3C-SiC (F-43m), defect pair of an Al-on-Si substitution and a B-on-Si substitution, 3C polytype, charge -1, Cs symmetry, local vibrational mode: the highest of 2, mainly a stretch of C-B, in a phonon gap / HSE06 at r²SCAN's lattice (remark: its lab check passed, but had no case like this) / mode frequency (harmonic) 720 cm⁻¹
gaseous BMe3(NHMe2), name: (dimethylamine)trimethylboron / G0W0@ωB97X-D3(BJ)//ωB97X-D3(BJ) (remark: not checked against measurements) / binding energy of occupied level 13 counted down from the HOMO, degenerate levels counted once 21.0 eV / binding energy of occupied level 14 counted down from the HOMO, degenerate levels counted once 22.1 eV / binding energy of occupied level 15 counted down from the HOMO, degenerate levels counted once 22.4 eV / binding energy of occupied level 16 counted down from the HOMO, degenerate levels counted once 23.9 eV / binding energy of occupied level 17 counted down from the HOMO, degenerate levels counted once 29.8 eV
surface reaction SiH2_ads → SiH_ads + H_ads on single-crystal Pt(111) / optB88-vdW//rev-vdW-DF2 (remark: the same calculation in rev-vdW-DF2 missed its lab check; the saddle is mainly another motion than the bond's breaking) / activation energy from the adsorbed reactant 0.04 eV
SiO2 on Si0.5Ge0.5(001) biaxially strained to the Si lattice constant, O atom (bonded to 2 Si at 1.63 to 1.64 Å with an angle of 132°; 2.5 Å from the defect's centre; 2.8 Å into the amorphous SiO2 from the interface) at an O vacancy (charge 0; 2.7 Å into the amorphous SiO2 from the interface) in a stack / PBEsol ΔSCF on HSE06 geometries (remark: atoms' shifts narrowly missed their lab check; one small model of the interface; the alloy is an ordered stand-in) / ΔBE(O 1s) vs. the interior mean of defect-free amorphous SiO2 -0.49 eV / O 1s core-level shift in the initial-state approximation, relative to the average for atoms inside the amorphous SiO2 in the absence of the defect -0.12 eV / core-hole relaxation contribution to the O 1s chemical shift vs. the defect-free a-SiO2 interior average -0.37 eV
surface reaction CH3O(ads) + NH3(ads) → CH3OH(ads) + NH2(ads) on Hf/N-terminated HfN(100) / harmonic transition-state theory on RPBE//rev-vdW-DF2 (remark: a lower minimum lies just before the saddle) / log10(kf/s⁻¹) at 200 °C, per site at unit coverages -0.9 / log10(kf/s⁻¹) at 300 °C, per site at unit coverages 1.3 / log10(kf/s⁻¹) at 400 °C, per site at unit coverages 2.8
a free-standing (-111) film of 6 cation layers cut from monoclinic (P21/c) HfO2, with 2 H2O taken up on each face, doped with 1 La for Hf and 1 interstitial H per 44 Å² cell, dopants in the outermost cation layer / PBEsol on r²SCAN+rVV10 geometries (remark: not checked against measurements; sensitive to the arrangement of H) / ΔE_vac(doped) − ΔE_vac(undoped) with ΔE_vac taken as dopant-side face minus far face -0.18 eV
(01-12) CrF3 at the fivefold site, reaction Cr* + F* + SiCl4(g) → CrCl* + SiFCl3(g) at a top Cr atom (originally bonded to 5 F), 1.27 nm² cell / ωB97M-V//r²SCAN+rVV10 (remark: not checked against measurements; a state may be metastable) / reaction energy of the ligand uptake step -0.68 eV
clean InP(110), I atom (in H2ISi; bonded to Si, and to In of the surface) of reacted SiH2I2 (split into H2ISi (on In and P) and I (on In)), coverage 0.68 per nm² / r²SCAN ΔSCF on r²SCAN+rVV10 geometries (remark: its lab check passed, but had no case like this; other products may be lower) / EB(I 3d5/2) (adsorbate-free surface E_vac = 0, calibrated to one experimental line) 625.49 eV
alpha-GaN, defect pair of a B-on-Ga substitution and a Mn-on-Ga substitution, charge 0, spin 2, about C1 symmetry, nucleus: Mn with 4 N at 1.98 to 2.00 Å, part of the defect and with the most spin / r²SCAN on HSE06 geometries / atomic spin population (Voronoi partitioning) 3.754 electrons
reaction SiCH3* → CH3* + Si* on Co/Si-terminated CoSi(100) precovered with 6.8 N per nm², 1.17 nm² cell / rev-vdW-DF2 (remark: this method missed its lab check on clean surfaces' barriers; the layer has a lower arrangement that the search missed; the surface itself rearranges; counts from the reactant's rearranged layer; may include a further rebuilding of the surface) / transition-state energy relative to that on the clean surface, both referenced to the gas phase 0.06 eV
O interstitial near the amorphous HfO2/monolayer WS2 interface, 0.1 Å into the monolayer WS2 from interface 1, bonded to 1 S at charge 0, bonded to 1 H + 1 Hf at charge -2, Fermi level at the VBM of monolayer WS2, against O2 molecules / r²SCAN+rVV10 (remark: one site in one model; the defect moves or rebonds away from this site; not checked against measurements) / formation energy of the defect with charge q = -2 0.77 eV
H diffusion along the Σ7 (21-30)[0001] symmetric tilt grain boundary in hcp Ru / PBEsol (remark: the same calculation in r2SCAN missed its lab check) / segregation energy referenced to the solute's lowest-energy site in bulk Ru (negative values favor segregation) -0.32 eV
an antiparallel bilayer of GaSe-type InS sliding from AbbA BaaB to AbbA CbbC stacking, sites lettered from the bottom, anions in capitals / optB86b-vdW (remark: not checked against measurements) / lattice const. (fixed to the 1L value) 3.868 Å / peak interlayer shear stress (out of AbbA CbbC stacking) 365 MPa
gaseous ZnMe(NiPr2), name: (diisopropylamido)(methyl)zinc / binary-encounter-Bethe (BEB) theory on G0W0 levels//ωB97X-D3(BJ) (remark: not checked against measurements) / electron energy at the ionization cross section maximum 77 eV
gaseous LaCp2H, name: bis(cyclopentadienyl)hydridolanthanum / ωB97X-D3(BJ) / shortest center-to-ligand La-C distance 2.749 Å / maximum centre-to-ligand La–C distance 2.799 Å / central atom–ligand distance d(La–H) 2.157 Å / Cp(centroid)–La–Cp(centroid) angle 132 degrees / Cg–La–H angle (Cg = Cp ring centroid) 105 degrees
initially bare tetragonal SrTiO3(001), TiO2-ended, after adsorbing 9.9 HF per nm², removal of one surface atom as SrF2(g), 1.21 nm² cell / rev-vdW-DF2//r²SCAN+rVV10 (remark: not checked against measurements; a rebuilt layer, which a real surface needn't reach; an upper bound) / energy cost of removal at the easiest site found, with any ligands abstracted from the surface 5.12 eV